| formula | symmetry | theory | result |
|---|---|---|---|
| LaBi3O4Br4 | Amm2, orthorhombic | r2SCAN+rVV10 | m_h* (DOS) 2.9 mₑ; valence-band effective DOS at 300 K 1.2e+20 cm^-3; VB1–VB2 splitting 0.06 eV |
| YIr5Si2 | Immm, orthorhombic | r²SCAN | CIE L* 78; CIELAB a* 0.00; CIELAB b* (+ yellow, − blue) 3; chroma C* 3 |
| HfPd2Pt | Cmcm, orthorhombic | r²SCAN | volume-normalised absorption cross-section of a small spherical particle in water over 400–700 nm 8.8 μm²/μm³; volume-normalised absorption cross-section of a small spherical particle in water over 700–1350 nm 3.3 μm²/μm³ |
| CoSc2IrO8 | Cmmm, orthorhombic | r²SCAN | magnetic Curie temperature 116 K; T_ord (mean field) 141 K; T_CW 141 K; magnon energy bandwidth 55 meV |
| CuC2O4·3H2O | Pcca, orthorhombic | r2SCAN+U+rVV10 | average Cu Bader charge 1.34 e; average H Bader charge 0.65 e; average C Bader charge 1.75 e; average O Bader charge -1.25 e |
| Hf4Ga3Al | Pmm2, orthorhombic | r²SCAN | real dielectric function ε_1(633 nm) -0.35; imaginary part of the dielectric constant at a wavelength of 633 nm 14 |
| Y2ReC2 | Pnma, orthorhombic | r²SCAN | elastic constant C44 55.4 GPa; elastic constant C55 89.2 GPa; elastic constant C66 70.3 GPa |
| BaSrPdIn | R3m | r2SCAN+rVV10 | J_s 0.007 T; spin polarization of the density of states at the Fermi level -30 % |
| Pd5AgAu4 | P4/mmm | r²SCAN | per-atom electron population of the occupied Pd(4d) states 9.4; centre of gravity of the occupied Pd 4d states with respect to the Fermi energy -2.01 eV; per-atom electron population of the occupied Ag(4d) states 9.8; centre of gravity of the occupied Ag 4d states with respect to the Fermi energy -4.23 eV; per-atom electron population of the occupied Au(5d) states 9.7; centre of gravity of the occupied Au 5d states with respect to the Fermi energy -3.99 eV |
| SrSc2Pt3 | P4/mmm, tetragonal | r²SCAN | volume per atom 19.8 Å³ per atom |
| CsInSnBr6 | P312, trigonal | r2SCAN+rVV10 | per-atom electron population of the occupied Cs(5p) states 6.0; VBM-referenced center of mass of the occupied Cs 5p partial DOS -7.42 eV; per-atom electron population of the occupied In(5s) states 0.9; VBM-referenced center of mass of the occupied In 5s partial DOS -6.34 eV; per-atom electron population of the occupied In(5p) states 1.5; per-atom electron population of the occupied Sn(5s) states 2.0 |
| Na2NiNpO6 | I4/mmm, tetragonal | r2SCAN+U | energy above the convex hull 124 meV/atom; density 5.97 g/cc; spin-orbit-corrected formation energy per atom -2.101 eV atom⁻¹ |